First-principles data

beryllium zinc oxide (BeZnO2) [#122], (110)-oriented surface, slab thickness = 6.0 Å by DFT-LDA (remark: doubtful: it includes the strain energy of another functional's geometry) => surface energy 1.8 J/m^2
YCN [#12], (010)-oriented surface, slab thickness = 5.6 Å by r²SCAN => surface energy 1.4 J/m^2